With r²SCAN, we obtain for AgGaCr₄Se₈ (No. 216) (temperature: 300 K) a Λ_median of heat-carrying phonons of 120 nm, a median phonon group velocity (heat-carrying modes) of 2.1 km s⁻¹ and a median τ of heat-carrying phonons of 39 ps.
Calculations on KLaP4O12 (P21) with r²SCAN yield a n (E ∥ b) of 1.593, a refractive index n for polarisation along θ = 56° from z, φ = 0° from x of 1.599 and a refractive index n for polarisation along θ = 34° from z, φ = 180° from x of 1.611.
Calculations on Ti4V2O9 (Cc) with r2SCAN+U yield a formation energy of -3.0 eV atom⁻¹.
With r²SCAN, we obtain for BaZn(SeO4)2 (R-3) (at 300 K) a phonon thermal conductivity along the a axis of 2.2 W/(m·K), a κ_ph ∥ b of 2.2 W/(m·K) and a lattice thermal conductivity along the c axis of 1.5 W/(m·K).
Calculations on silver gallium telluride (No. 160) with r2SCAN+rVV10 (remark: may be too low, without LO-TO splitting) yield a highest lattice vibrational frequency of 229 1/cm.
With r²SCAN, we obtain for Y2PtN2 (I4/mmm) a vibrational Helmholtz energy A_vib at 50 K of 52 meV per atom, a vibrational Helmholtz energy A_vib at 100 K of 49 meV per atom, a vibrational Helmholtz energy A_vib at 200 K of 36 meV per atom, a vibrational Helmholtz energy A_vib at 298 K of 14 meV per atom, a vibrational Helmholtz energy A_vib at 600 K of -92 meV per atom and a vibrational Helmholtz energy A_vib at 1000 K of -290 meV per atom.
With HSE06 with spin–orbit coupling, we obtain for Sc₂Pt₃Si₂ (No. 55) a Seebeck coefficient along c at zero doping and T = 300 K of 8 μV/K, a Seebeck coefficient along c at zero doping and T = 600 K of 11 μV/K and a Seebeck coefficient along c at zero doping and T = 900 K of 9 μV/K.
With r²SCAN, we obtain for ZnZrNb₂O₈ (No. 3) a formation energy of -2.9 eV atom⁻¹.